Relaxed structures from a DFT study of these cases:
- MoCl5 adsorbed on a full inhibitor layer of butylphosphonic acid (bound by BuPO3H2 + OH* → PC4H10O3* + H2O; 3.4 per nm²) on amorphous MoO3 with 4.1 OH per nm² (a model of molybdenum's native oxide)
- the reaction [C4H9O3P]H* + MoCl5 → [C4H9O3P]MoCl4* + HCl at a full inhibitor layer of butylphosphonic acid (bound by BuPO3H2 + OH* → PC4H10O3* + H2O; 3.4 per nm²) on amorphous MoO3 with 4.1 OH per nm² (a model of molybdenum's native oxide)
- the reaction MoCl5 → MoCl4* + Cl* at a full inhibitor layer of butylphosphonic acid (bound by BuPO3H2 + OH* → PC4H10O3* + H2O; 3.4 per nm²) on amorphous MoO3 with 4.1 OH per nm² (a model of molybdenum's native oxide)
- MoCl5 adsorbed on a full inhibitor layer of butylphosphonic acid (bound by BuPO3H2 + OH* → PC4H10O3* + H2O; 3.4 per nm²), less one molecule per cell, on amorphous MoO3 with 4.1 OH per nm² (a model of molybdenum's native oxide)
- the reaction O-H* + MoCl5 → O-MoCl4* + HCl at a full inhibitor layer of butylphosphonic acid (bound by BuPO3H2 + OH* → PC4H10O3* + H2O; 3.4 per nm²), less one molecule per cell, on amorphous MoO3 with 4.1 OH per nm² (a model of molybdenum's native oxide)
- the reaction MoCl5 → MoCl4* + Cl* at a full inhibitor layer of butylphosphonic acid (bound by BuPO3H2 + OH* → PC4H10O3* + H2O; 3.4 per nm²), less one molecule per cell, on amorphous MoO3 with 4.1 OH per nm² (a model of molybdenum's native oxide)
- the reaction [C4H9O3P]H* + MoCl5 → [C4H9O3P]MoCl4* + HCl at a full inhibitor layer of butylphosphonic acid (bound by BuPO3H2 + OH* → PC4H10O3* + H2O; 3.4 per nm²), less one molecule per cell, on amorphous MoO3 with 4.1 OH per nm² (a model of molybdenum's native oxide)

They can include metastable forms and reference structures, such as a clean host or a free molecule. Learned potentials proposed many of the starting structures, and made any amorphous part.

A slab (C16H42Mo24O83P4), relaxed in r2SCAN+rVV10 with the first 43 atoms held:
169
Lattice="13 0 0 -6.5 11.2583 0 0 0 30" pbc="T T F"
O -2.151 4.494 6
O -0.95 9.185 7.229
O 8.567 1.091 7.396
Mo -2.117 4.834 7.626
O -1.539 6.527 7.747
O 6.435 5.624 7.984
O 9.152 5.327 8.115
O -0.499 4.087 8.322
O 10.257 3.019 8.43
O 5.813 8.746 8.506
O 2.169 2.164 8.592
O 3.189 4.625 8.637
Mo -1.074 8.255 8.609
O 0.763 7.199 8.722
Mo 8.963 1.84 8.828
O 2.924 8.847 8.979
O 7.749 3.328 9.081
Mo 7.602 5.463 9.164
O -2.623 8.65 9.317
O 4.824 2.537 9.488
Mo 2.947 3.269 9.6
O 0.022 9.267 9.84
O 9.829 0.616 9.915
O -0.38 1.605 9.937
O 7.693 7.056 9.885
Mo 1.635 8.255 9.87
Mo -0.291 3.282 9.985
O -5.095 9.765 10.029
O 7.378 1.193 10.089
Mo 6.277 8.704 10.109
O -2.503 11.09 10.23
Mo 6.331 2.698 10.397
O 1.331 3.843 10.587
O 6.424 4.612 10.554
O -1.199 6.78 10.633
O 5.244 7.024 10.683
O 5.21 9.742 10.908
Mo -3.538 9.984 10.949
O 9.081 5.018 10.977
O -1.529 3.874 11.064
O 2.178 7.141 11.236
O 3.85 4.557 11.278
O 2.118 9.838 11.312
O 2.984 2.047 11.498
Mo 9.033 0.256 11.642
O 9.069 2.433 11.682
Mo 4.914 5.753 11.867
O -2.68 8.598 11.989
O 5.99 2.476 12.065
Mo 9.674 4.018 12.287
Mo -1.491 7.232 12.263
O 7.162 8.278 12.367
O -4.086 10.87 12.364
O 10.314 0.184 12.706
O 0.244 7.739 12.689
O 7.553 0.579 12.869
O -2.131 5.749 12.911
O 6.14 5.114 13.043
O 1.573 5.226 13.102
O 3.86 6.591 13.08
Mo 1.892 6.857 13.14
Mo 2.686 1.653 13.177
O 0.818 1.914 13.224
O 11.189 3.089 13.356
O 4.653 0.745 13.512
O 8.687 4.339 13.681
Mo 6.274 1.299 13.952
O 3.283 3.018 13.958
Mo 7.041 8.475 14.089
Mo -0.499 2.523 14.433
O -1.701 7.836 14.412
O 2.596 8.335 14.396
O 5.921 9.807 14.475
O 6.331 2.988 14.641
O 6.522 6.9 14.805
O -4.393 8.81 14.792
O 2.445 0.566 14.928
H -2.056 10.278 14.9
Mo 6.311 4.924 14.971
O 0.979 6.761 15.001
O 0.374 3.689 15.278
O 6.615 0.366 15.357
O 12.137 1.108 15.443
H 0.672 9.948 15.483
P 1.715 7.973 15.628
O 4.824 5.005 15.716
O 3.508 10.594 15.701
O 10.837 3.706 15.822
O -2.279 9.983 15.795
O -3.41 6.311 15.999
Mo -2.461 7.896 15.969
O 0.807 9.158 16.046
Mo 5.098 10.482 16.247
O 7.494 4.872 16.277
Mo -4.047 10.878 16.444
Mo 9.502 4.438 16.592
O -5.765 10.666 16.738
H 3.569 7.216 16.831
O 8.576 2.719 16.891
O 5.229 8.878 16.864
H 7.393 0.359 16.986
C 2.537 7.442 17.116
O -1.247 7.561 17.076
H 5.708 2.618 17.271
H 2.065 6.488 17.378
O -3.708 8.954 17.389
O 2.989 0.679 17.634
H 6.479 8.072 17.574
H -0.96 2.75 17.705
O 11.333 0.132 17.943
O 7.758 0.566 17.868
O 7.245 7.576 17.973
H 2.81 9.416 17.98
H 0.613 2.137 18.204
P 7.857 2.112 18.152
C 6.211 2.805 18.227
O 9.978 4.67 18.185
H -0.189 5.078 18.157
H 6.339 3.89 18.309
C 2.483 8.422 18.29
C -0.384 2.411 18.571
H 3.544 3.096 18.613
P -4.625 8.455 18.612
H 1.443 8.542 18.609
H 1.364 4.58 18.807
H -3.001 6.729 18.933
C 0.322 4.787 19.082
H 4.388 7.915 19.136
P 11.842 0.923 19.179
H 5.122 1.228 19.222
C 5.373 2.279 19.392
O 8.596 2.344 19.423
O -5.077 9.626 19.396
C 3.339 7.939 19.454
C 4.094 3.092 19.561
C -0.319 3.516 19.625
C -3.647 7.326 19.58
H 0.654 6.851 19.687
H 3.069 6.906 19.703
H -6.044 10.663 19.678
H 9.795 1.72 19.771
H 4.364 4.134 19.771
H 7.886 5.769 19.814
O 12.803 0.105 20.048
H -1.335 3.743 19.955
O 10.672 1.24 20.109
C 0.253 5.922 20.093
H -2.995 7.962 20.188
H 5.959 2.324 20.315
H 2.827 1.556 20.418
H -0.783 6.112 20.385
H 3.43 9.868 20.444
H 0.224 3.165 20.508
C 8.484 6.42 20.459
C 3.21 2.548 20.672
C 3.183 8.83 20.677
H 10.033 4.984 20.811
H 2.356 3.202 20.854
H 0.813 5.682 21.001
H 7.779 7.027 21.035
H 2.153 8.811 21.043
C 9.316 5.561 21.402
H 3.834 8.508 21.491
H 3.765 2.464 21.609
H 7.919 3.922 21.564
H -3.099 6.21 22.064
C 8.453 4.612 22.22
H 7.719 5.16 22.817
H 9.059 4.013 22.902

A slab (C16Cl4H41Mo25O83P4, net moment 1 μB), relaxed in r2SCAN+rVV10 with the first 43 atoms held:
173
Lattice="13 0 0 -6.5 11.2583 0 0 0 32.5" pbc="T T F"
O -2.151 4.494 6
O -0.95 9.185 7.229
O 8.567 1.091 7.396
Mo -2.117 4.834 7.626
O -1.539 6.527 7.747
O 6.435 5.624 7.984
O 9.152 5.327 8.115
O -0.499 4.087 8.322
O 10.257 3.019 8.43
O 5.813 8.746 8.506
O 2.169 2.164 8.592
O 3.189 4.625 8.637
Mo -1.074 8.255 8.609
O 0.763 7.199 8.722
Mo 8.963 1.84 8.828
O 2.924 8.847 8.979
O 7.749 3.328 9.081
Mo 7.602 5.463 9.164
O -2.623 8.65 9.317
O 4.824 2.537 9.488
Mo 2.947 3.269 9.6
O 0.022 9.267 9.84
O 9.829 0.616 9.915
O -0.38 1.605 9.937
O 7.693 7.056 9.885
Mo 1.635 8.255 9.87
Mo -0.291 3.282 9.985
O -5.095 9.765 10.029
O 7.378 1.193 10.089
Mo 6.277 8.704 10.109
O -2.503 11.09 10.23
Mo 6.331 2.698 10.397
O 1.331 3.843 10.587
O 6.424 4.612 10.554
O -1.199 6.78 10.633
O 5.244 7.024 10.683
O 5.21 9.742 10.908
Mo -3.538 9.984 10.949
O 9.081 5.018 10.977
O -1.529 3.874 11.064
O 2.178 7.141 11.236
O 3.85 4.557 11.278
O 2.118 9.838 11.312
O 3.034 2.07 11.441
Mo 9.033 0.252 11.631
O 9.069 2.438 11.705
Mo 4.905 5.761 11.876
O -2.711 8.583 11.976
O 5.974 2.456 12.055
Mo 9.645 4.035 12.302
Mo -1.498 7.232 12.269
O 7.128 8.23 12.389
O -4.104 10.891 12.358
O 10.305 0.188 12.709
O 0.241 7.756 12.664
O 7.515 0.518 12.814
O -2.137 5.74 12.906
O 6.139 5.148 13.039
Mo 2.749 1.673 13.1
O 0.872 1.957 13.131
O 3.854 6.615 13.073
O 1.58 5.25 13.151
Mo 1.881 6.885 13.161
O 4.562 0.732 13.478
O 11.108 3.091 13.48
O 8.56 4.381 13.611
Mo 6.24 1.142 13.94
O 3.307 3.025 13.931
Mo 7.033 8.415 14.104
Mo -0.499 2.392 14.347
O -1.702 7.86 14.388
O 2.633 8.224 14.503
O 5.738 9.55 14.499
O 6.465 2.819 14.626
O -4.421 9.096 14.761
Mo 6.555 4.73 14.913
O 6.828 6.824 14.855
O 2.331 0.638 14.997
O 0.855 6.811 14.982
O 12.139 0.909 15.222
O 6.544 0.125 15.261
O 0.168 3.506 15.417
O 5.053 4.927 15.616
P 1.713 7.864 15.722
H 0.737 9.898 15.751
O 3.389 10.673 15.763
Mo -2.32 7.933 16.018
O -2.393 9.904 15.998
O -3.302 6.366 16.064
Mo -4.111 10.593 16.131
O 10.365 3.574 16.243
O 7.655 4.736 16.264
O 1.019 9.12 16.286
Mo 4.974 10.405 16.255
O -5.774 10.398 16.613
H 3.522 6.849 16.78
O 4.957 8.847 16.92
C 2.507 7.083 17.115
O -1.061 7.577 17.064
Mo 9.618 4.763 17.18
H 1.989 6.126 17.24
O -3.849 8.646 17.453
Cl 5.653 2.097 17.56
O 2.902 0.409 17.752
O 11.529 0.235 17.858
H 7.219 6.439 17.938
H 0.553 2.426 18.172
H 2.8 8.918 18.232
O -2.215 5.235 18.309
O 8.105 6.492 18.328
O 8.561 3.664 18.41
C 2.535 7.876 18.425
H 7.55 1.21 18.523
H -1.093 2.962 18.481
P -4.481 8.008 18.727
Mo 4.121 0.944 18.882
C -0.25 2.419 18.918
H 4.513 7.222 18.916
H 1.531 7.889 18.86
Cl -0.812 10.53 18.938
P 12.234 0.732 19.15
O 8.27 1.283 19.172
O 7.315 8.717 19.231
H 1.332 4.625 19.272
C 3.536 7.277 19.407
H -2.273 7.463 19.383
H 7.056 10.134 19.365
O -6.015 11.164 19.468
Cl 3.577 3.056 19.619
H 3.245 6.249 19.648
P 8.57 2.754 19.669
H -0.3 5.091 19.702
C -3.182 7.75 19.919
H 6.364 3.548 20.028
C 0.573 4.537 20.058
C 0.189 3.072 20.235
O 11.238 0.637 20.319
H 10.614 1.47 20.399
O 9.858 2.706 20.421
H -2.998 8.733 20.368
H 3.992 9.123 20.446
H 9.358 5.735 20.493
H 1.03 2.515 20.659
C 7.222 3.354 20.678
C 3.659 8.108 20.676
Cl 3.48 0.232 20.967
H -0.631 3.01 20.955
C -3.524 6.705 20.982
H 7.555 4.326 21.058
H 1.303 6.204 21.25
H 2.7 8.188 21.195
H 6.443 1.487 21.442
C 1.094 5.138 21.355
H 4.38 7.669 21.368
H -1.469 6.453 21.53
H 8.519 6.948 21.459
H 2.016 4.646 21.676
C 6.848 2.427 21.835
C -2.431 6.587 22.036
H 4.949 3.365 22.193
H 0.362 5.02 22.159
H 7.748 2.158 22.398
H 10.294 4.476 22.423
H -2.358 7.524 22.597
C 5.832 3.074 22.77
C -2.682 5.417 22.978
H 6.26 4 23.169
H 4.958 1.244 23.53
H 9.361 5.528 23.494
H -1.904 5.341 23.74
C 5.423 2.155 23.912
H 6.288 1.863 24.512
H 4.706 2.642 24.574

A slab (C16H42Mo24O83P4), relaxed in r2SCAN+rVV10 with the first 43 atoms held:
169
Lattice="13 0 0 -6.5 11.2583 0 0 0 30" pbc="T T F"
O -2.151 4.494 6
O -0.95 9.185 7.229
O 8.567 1.091 7.396
Mo -2.117 4.834 7.626
O -1.539 6.527 7.747
O 6.435 5.624 7.984
O 9.152 5.327 8.115
O -0.499 4.087 8.322
O 10.257 3.019 8.43
O 5.813 8.746 8.506
O 2.169 2.164 8.592
O 3.189 4.625 8.637
Mo -1.074 8.255 8.609
O 0.763 7.199 8.722
Mo 8.963 1.84 8.828
O 2.924 8.847 8.979
O 7.749 3.328 9.081
Mo 7.602 5.463 9.164
O -2.623 8.65 9.317
O 4.824 2.537 9.488
Mo 2.947 3.269 9.6
O 0.022 9.267 9.84
O 9.829 0.616 9.915
O -0.38 1.605 9.937
O 7.693 7.056 9.885
Mo 1.635 8.255 9.87
Mo -0.291 3.282 9.985
O -5.095 9.765 10.029
O 7.378 1.193 10.089
Mo 6.277 8.704 10.109
O -2.503 11.09 10.23
Mo 6.331 2.698 10.397
O 1.331 3.843 10.587
O 6.424 4.612 10.554
O -1.199 6.78 10.633
O 5.244 7.024 10.683
O 5.21 9.742 10.908
Mo -3.538 9.984 10.949
O 9.081 5.018 10.977
O -1.529 3.874 11.064
O 2.178 7.141 11.236
O 3.85 4.557 11.278
O 2.118 9.838 11.312
O 3.028 2.047 11.44
Mo 9.057 0.246 11.635
O 9.088 2.434 11.701
Mo 4.904 5.755 11.884
O -2.689 8.593 11.998
O 5.991 2.461 12.062
Mo 9.646 4.035 12.3
Mo -1.502 7.226 12.263
O -4.093 10.886 12.348
O 7.113 8.333 12.472
O 10.332 0.172 12.71
O 0.219 7.75 12.697
O 7.563 0.544 12.829
O -2.148 5.739 12.91
Mo 2.758 1.688 13.126
O 0.872 1.995 13.107
O 6.098 5.115 13.061
O 1.524 5.257 13.141
O 3.835 6.591 13.103
Mo 1.885 6.883 13.146
O 4.618 0.721 13.461
O 11.135 3.12 13.455
O 8.558 4.377 13.609
Mo 6.278 1.198 13.927
O 3.352 3.068 13.88
Mo 7.072 8.421 14.206
Mo -0.473 2.431 14.327
O 2.59 8.431 14.332
O -1.763 7.814 14.44
O 6.451 2.854 14.643
O 5.817 9.564 14.794
H -2.098 10.36 14.808
O 2.416 0.658 14.882
O 6.798 6.778 14.854
O -4.388 8.918 14.867
Mo 6.566 4.781 14.962
O 1.027 6.838 15.028
O 12.107 0.956 15.208
O 6.555 0.166 15.254
O 0.233 3.533 15.384
P 1.828 8.028 15.628
O 5.084 4.9 15.725
H 0.672 9.962 15.703
O -2.272 10.101 15.727
O 10.547 3.769 16.045
Mo -2.441 8.041 16.02
O 3.503 10.593 16.036
O 0.996 9.183 16.219
O 7.716 4.727 16.278
O -3.466 6.533 16.313
Mo 5.16 10.566 16.432
Mo -3.994 11.031 16.431
H 9.016 0.734 16.513
O 8.561 1.594 16.629
H 3.869 7.562 16.705
O -5.705 10.846 16.793
H 2.663 6.313 16.965
C 2.821 7.396 16.971
Mo 9.694 4.743 17.114
O -1.179 7.764 17.086
H 6.034 2.678 17.264
O 5.325 9.172 17.421
O 3.097 0.888 17.542
O -3.607 9.192 17.47
O 11.498 0.644 17.834
H 6.069 1.045 17.901
H 6.617 8.331 18.022
H 1.032 1.842 18.14
P 8.158 2.02 18.094
C 6.371 2.076 18.113
H -0.161 3.135 18.137
O 8.734 3.473 18.242
O -2.187 5.207 18.295
O 7.426 7.85 18.342
C 2.515 7.993 18.345
H 2.736 9.064 18.337
H 1.447 7.897 18.562
C 0.319 2.381 18.771
H 5.343 4.579 18.77
P -4.399 8.784 18.803
H -2.539 7.314 19.126
O 8.694 1.128 19.167
P 12.071 1.179 19.18
H 4.388 7.343 19.18
H 4.692 2.262 19.415
C 5.743 2.567 19.42
C 3.324 7.306 19.439
H 3.054 6.244 19.473
O -4.812 10.016 19.522
H 1.953 3.502 19.555
C 5.825 4.077 19.618
H 6.871 4.395 19.607
H 9.945 1.503 19.668
H 8.505 5.943 19.79
C -3.313 7.743 19.764
H -6.017 10.773 19.767
O 12.632 0.033 20.039
O 10.918 1.825 19.952
C 1.049 3.028 19.954
H -0.12 4.822 19.972
H 6.212 2.054 20.266
C 8.954 6.628 20.516
H -2.814 8.424 20.46
H 1.394 2.252 20.646
C 0.22 4.071 20.693
C 3.097 7.952 20.798
H 3.416 8.997 20.787
C 5.18 4.517 20.924
H -2.223 5.558 20.858
H 4.121 4.246 20.954
H -0.686 3.606 21.092
H 5.253 5.597 21.061
H 8.12 7.038 21.095
H 2.039 7.929 21.07
H 8.945 3.914 21.193
H 1.888 5.247 21.435
C -3.109 5.846 21.428
H 3.654 7.439 21.584
H 5.666 4.037 21.778
C 0.999 4.738 21.817
C 9.224 4.6 21.996
H -2.766 6.498 22.239
H 0.39 5.482 22.334
H 1.33 4.005 22.556
H 8.318 4.855 22.552
H 9.891 4.062 22.671

A slab (C16Cl4H41Mo25O83P4, net moment 1 μB), relaxed in r2SCAN+rVV10 with the first 43 atoms held:
173
Lattice="13 0 0 -6.5 11.2583 0 0 0 32.5" pbc="T T F"
O -2.151 4.494 6
O -0.95 9.185 7.229
O 8.567 1.091 7.396
Mo -2.117 4.834 7.626
O -1.539 6.527 7.747
O 6.435 5.624 7.984
O 9.152 5.327 8.115
O -0.499 4.087 8.322
O 10.257 3.019 8.43
O 5.813 8.746 8.506
O 2.169 2.164 8.592
O 3.189 4.625 8.637
Mo -1.074 8.255 8.609
O 0.763 7.199 8.722
Mo 8.963 1.84 8.828
O 2.924 8.847 8.979
O 7.749 3.328 9.081
Mo 7.602 5.463 9.164
O -2.623 8.65 9.317
O 4.824 2.537 9.488
Mo 2.947 3.269 9.6
O 0.022 9.267 9.84
O 9.829 0.616 9.915
O -0.38 1.605 9.937
O 7.693 7.056 9.885
Mo 1.635 8.255 9.87
Mo -0.291 3.282 9.985
O -5.095 9.765 10.029
O 7.378 1.193 10.089
Mo 6.277 8.704 10.109
O -2.503 11.09 10.23
Mo 6.331 2.698 10.397
O 1.331 3.843 10.587
O 6.424 4.612 10.554
O -1.199 6.78 10.633
O 5.244 7.024 10.683
O 5.21 9.742 10.908
Mo -3.538 9.984 10.949
O 9.081 5.018 10.977
O -1.529 3.874 11.064
O 2.178 7.141 11.236
O 3.85 4.557 11.278
O 2.118 9.838 11.312
O 3.035 2.042 11.438
Mo 9.056 0.244 11.635
O 9.073 2.442 11.705
Mo 4.902 5.756 11.886
O -2.686 8.591 12.008
O 5.985 2.463 12.059
Mo 9.634 4.04 12.305
Mo -1.507 7.218 12.263
O -4.081 10.886 12.352
O 7.145 8.33 12.475
O 10.335 0.178 12.707
O 0.207 7.734 12.714
O 7.56 0.544 12.814
O -2.145 5.729 12.916
Mo 2.772 1.701 13.13
O 0.876 2.002 13.106
O 6.105 5.132 13.059
O 1.464 5.244 13.109
O 3.817 6.559 13.122
Mo 1.876 6.859 13.13
O 4.634 0.736 13.504
O 11.077 3.078 13.483
O 8.555 4.405 13.616
O 3.353 3.098 13.861
Mo 6.309 1.193 13.951
Mo 7.12 8.42 14.211
O 2.564 8.55 14.189
Mo -0.48 2.452 14.307
O -1.733 7.797 14.473
O 6.515 2.87 14.624
O 5.964 9.659 14.799
H -2.108 10.413 14.784
O 2.428 0.692 14.875
O 6.741 6.799 14.868
O -4.314 8.827 14.87
Mo 6.558 4.773 14.96
O 1.2 6.838 15.05
O 6.631 0.162 15.256
O 12.147 1.038 15.311
O 0.159 3.663 15.28
P 2.002 8.088 15.55
O 5.057 4.857 15.688
O -2.266 10.149 15.706
H 0.842 9.975 15.838
Mo -2.428 8.106 16.025
O 3.65 10.459 16.072
O 7.67 4.788 16.318
O 1.136 9.14 16.274
O 10.409 3.798 16.407
O -3.458 6.598 16.398
H 4.184 7.761 16.382
Mo 5.278 10.598 16.474
Mo -3.912 11.17 16.478
H 3.158 6.355 16.588
C 3.193 7.441 16.712
O -5.604 11.037 16.889
O -1.178 7.869 17.115
O 7.115 2.024 17.314
H 0.547 2.729 17.337
Mo 9.545 4.9 17.332
O 5.605 9.207 17.434
O 3.219 1.088 17.499
O -3.573 9.329 17.513
H 1.351 4.928 17.733
O 11.537 0.625 17.961
C 2.962 7.834 18.167
H 6.869 8.222 18.151
C 0.362 3.135 18.33
H -0.657 3.533 18.318
H 5.713 4.671 18.334
H 3.089 8.913 18.279
P 7.206 2.894 18.483
H 1.929 7.614 18.454
H 4.888 3.139 18.584
O 8.422 3.844 18.612
C 1.33 4.281 18.616
O -2.403 5.358 18.578
O 7.678 7.811 18.551
H 2.343 3.877 18.736
H 4.929 7.146 18.692
P -4.244 8.914 18.898
C 5.705 3.765 18.953
H 1.376 1.387 19.142
H 3.642 6.033 19.107
C 3.914 7.094 19.098
H -2.376 7.478 19.209
C 0.488 1.995 19.342
P 12.089 0.908 19.37
Cl 0.435 9.736 19.646
O -4.819 10.106 19.581
H -0.057 5.554 19.668
O 7.464 1.913 19.849
C 0.921 5.098 19.836
C -2.974 8.126 19.851
H 6.846 10.467 19.91
H 1.634 5.894 20.05
O 5.9 10.861 20.128
Cl 4.684 0.574 20.171
O 10.987 1.685 20.159
H -2.326 8.954 20.159
H 0.572 2.359 20.371
C 5.516 4.111 20.432
H 10.281 1.127 20.549
H 4.533 4.584 20.535
H 6.582 5.976 20.473
C 3.895 7.675 20.503
H 4.244 8.71 20.493
Mo 6.912 0.46 20.729
H 0.85 4.483 20.738
H 8.895 6.513 20.713
H 7.568 4.591 20.884
H 2.883 7.676 20.918
H 5.456 3.19 21.019
C 6.575 5.029 21.025
C -3.49 7.347 21.061
H 4.537 7.113 21.182
H -1.692 6.201 21.251
Cl 2.508 11.092 21.61
H -4.134 7.985 21.677
C -2.336 6.806 21.897
H -1.724 7.642 22.253
C 6.342 5.277 22.509
H 9.598 5.114 22.731
H 5.34 5.672 22.694
Cl 6.29 0.809 22.882
H 7.062 5.99 22.912
H 6.437 4.348 23.076
C -2.816 5.97 23.075
H -1.978 5.586 23.658
H -3.447 6.558 23.745

A slab (C16Cl5H42Mo25O83P4, net moment 0.8 μB), relaxed in r2SCAN+rVV10 with the first 43 atoms held:
175
Lattice="13 0 0 -6.5 11.2583 0 0 0 32.5" pbc="T T F"
O -2.151 4.494 6
O -0.95 9.185 7.229
O 8.567 1.091 7.396
Mo -2.117 4.834 7.626
O -1.539 6.527 7.747
O 6.435 5.624 7.984
O 9.152 5.327 8.115
O -0.499 4.087 8.322
O 10.257 3.019 8.43
O 5.813 8.746 8.506
O 2.169 2.164 8.592
O 3.189 4.625 8.637
Mo -1.074 8.255 8.609
O 0.763 7.199 8.722
Mo 8.963 1.84 8.828
O 2.924 8.847 8.979
O 7.749 3.328 9.081
Mo 7.602 5.463 9.164
O -2.623 8.65 9.317
O 4.824 2.537 9.488
Mo 2.947 3.269 9.6
O 0.022 9.267 9.84
O 9.829 0.616 9.915
O -0.38 1.605 9.937
O 7.693 7.056 9.885
Mo 1.635 8.255 9.87
Mo -0.291 3.282 9.985
O -5.095 9.765 10.029
O 7.378 1.193 10.089
Mo 6.277 8.704 10.109
O -2.503 11.09 10.23
Mo 6.331 2.698 10.397
O 1.331 3.843 10.587
O 6.424 4.612 10.554
O -1.199 6.78 10.633
O 5.244 7.024 10.683
O 5.21 9.742 10.908
Mo -3.538 9.984 10.949
O 9.081 5.018 10.977
O -1.529 3.874 11.064
O 2.178 7.141 11.236
O 3.85 4.557 11.278
O 2.118 9.838 11.312
O 2.995 2.067 11.427
O 9.083 2.423 11.627
Mo 9.014 0.254 11.654
Mo 4.943 5.732 11.861
O -2.659 8.624 12.006
O 6.017 2.513 12.066
Mo 9.695 3.987 12.256
Mo -1.498 7.231 12.264
O -4.127 10.891 12.33
O 7.261 8.257 12.436
O 10.315 0.188 12.694
O 0.216 7.637 12.778
O 7.574 0.578 12.947
O -2.173 5.768 12.921
O 1.548 5.13 12.998
Mo 2.694 1.673 13.1
O 6.17 5.138 13.067
O 3.867 6.533 13.1
Mo 1.92 6.75 13.109
O 0.846 1.953 13.169
O 4.613 0.765 13.336
O -1.763 3.059 13.289
O 8.744 4.183 13.711
O 3.29 3.017 13.923
Mo 6.193 1.243 13.956
Mo 7.181 8.427 14.163
O 2.461 8.406 14.263
Mo -0.483 2.512 14.413
O -1.72 7.94 14.551
O 6.051 9.745 14.557
O 6.262 2.969 14.653
O 2.467 0.519 14.828
O 6.655 6.864 14.855
O -4.244 8.767 14.907
Mo 6.337 4.842 14.982
O 1.219 6.554 15.036
O 0.366 3.721 15.212
H -0.266 8.733 15.228
O 6.285 0.361 15.393
O 12.416 1 15.379
P 1.694 7.949 15.526
O -3.092 5.811 15.561
O 10.9 3.184 15.761
O 4.883 5.046 15.769
O 0.497 8.9 15.835
O 3.605 10.683 15.76
Mo -2.635 7.541 16.008
O 7.591 4.769 16.237
Mo 9.545 4.09 16.33
Mo 5.229 10.557 16.269
Mo -3.945 11.024 16.415
O 8.464 2.417 16.629
H 3.608 7.337 16.613
O -2.523 9.68 16.602
H 2.362 11.107 16.786
O -5.562 10.596 16.878
C 2.698 7.835 16.964
O 5.329 8.996 16.973
H -1.711 9.923 17.069
O -1.427 7.337 17.152
H 2.984 8.855 17.226
O -4.16 7.556 17.339
O 3.087 0.951 17.491
H 5.819 1.747 17.534
O 8.27 0.069 17.55
O 11.498 0.278 17.904
P 8.136 1.583 17.885
O 9.946 4.418 17.914
H 1.798 6.117 17.932
H 6.043 7.874 17.856
H -0.48 2.864 18.109
C 2.148 7.119 18.197
C 6.464 1.861 18.411
H 6.628 4.021 18.425
O 6.569 7.208 18.379
H 4.206 3.516 18.524
H -0.613 5.503 18.556
H 1.288 7.667 18.593
P 8.048 7.621 18.652
H 4.097 6.469 18.803
O 9.084 2.007 19.016
H 6.228 1.048 19.105
H 1.067 1.201 19.062
C 6.268 3.225 19.085
C -0.435 2.797 19.201
C 3.27 7.045 19.234
O -4.841 9.039 19.23
H 1.317 4.04 19.282
H 8.718 5.471 19.333
P 11.981 0.13 19.413
C 4.807 3.495 19.441
H 3.665 8.053 19.404
H 9.691 1.338 19.49
H 7.218 9.523 19.46
C 0.159 1.45 19.622
H -1.467 2.867 19.556
C -0.436 5.275 19.608
O 5.994 10.015 19.701
C 0.338 3.977 19.771
C 8.617 6.432 19.838
H 4.754 4.5 19.869
H 4.124 1.499 19.988
H 6.879 3.256 19.992
H -1.411 5.188 20.094
H 0.09 6.12 20.052
H -3.375 6.735 20.14
O 10.698 0.468 20.228
C 4.22 2.494 20.427
H 2.527 5.402 20.447
C 2.861 6.433 20.564
H 0.422 1.455 20.684
H 3.221 2.8 20.743
H 6.685 6.018 20.69
H 0.53 3.796 20.835
C 7.683 6.293 21.045
H 2.052 6.999 21.03
H 4.843 2.411 21.321
H 3.702 6.436 21.261
H 8.4 4.307 21.444
H 7.577 7.252 21.562
Cl 8.008 0.793 21.718
C 8.192 5.224 22.006
Cl 3.415 9.436 21.96
Cl 10.697 2.663 22.217
Mo 10.237 0.405 22.324
H 9.152 5.54 22.428
H 6.253 4.57 22.712
Cl 5.965 11.227 22.798
C 7.203 4.924 23.122
H 6.995 5.814 23.72
H 7.586 4.149 23.788
Cl 9.7 0.446 24.512
